Simulation summary

When missing O atom with 2 H atoms added, near the boundary of amorphous HfO2 on amorphous In3GaZn2O8 (at a depth of 0.5 Å in amorphous In3GaZn2O8 from interface 1) is calculated with TASK (remark: one site in one model; shallow levels aren't counted; the passivant doesn't stay bonded at the defect; a nearby site is lower; a lower state of another sort isn't counted; includes a wider rearrangement of the stack), the preferred charge state for a Fermi level at the valence band top of amorphous In3GaZn2O8 is 4 e and the stable charge q with the Fermi energy at the amorphous In3GaZn2O8 conduction-band edge is 2 e. When an O vacancy near the interface of amorphous Al2O3 on amorphous In3GaZn2O8 (6.8 Å into the amorphous In3GaZn2O8 from interface 1, at a site bonded to 1 Ga + 1 In + 2 Zn) is calculated with HISS (remark: one site in one model; shallow levels aren't counted; includes a wider rearrangement of the stack; a lower structure may be missing), the preferred charge state for a Fermi level at the valence band top of amorphous In3GaZn2O8 is 2 e and the stable charge q with the Fermi energy at the amorphous In3GaZn2O8 conduction-band edge is 0.00 e.